Calculated properties

Compound	Case	Method	Modulus of the imaginary frequency ωi [cm-1]	Angle between the incoming and leaving groups at the reaction center [degrees]
first transition state in the aqueous cleavage of the In-O bond of [In(OH)3-OSi(OH)3]⁻ (a cluster model of a silicate of In) by H2O2 (keeping its O-O bond)	3 further explicit waters, etchant at 1 mol/L, a path on which the metal first binds the new group; at this point: In-O forms	B3LYP-D4/C-PCM	40	91